Simulation summary

With TASK, we obtain for an O vacancy in the near-interface region of crystalline monoclinic HfO₂(001) on amorphous SiO₂ (0.6 Å into the amorphous SiO2 from interface 1, at a site bonded to 1 Hf + 1 Si) (remark: one site in one model; the same calculation in HSE06 missed its lab check) a transition level above valence band of monoclinic HfO2 (+2/0) of 3.74 eV and a transition level above valence band of monoclinic HfO2 (0/-1) of 4.99 eV.